Simulation summary

compound & space group & functional & conduction-band effective mass [m_0] \\
\hline
Ca3SeC3 & P-6m2 & rev-vdW-DF2 & 1.21 \\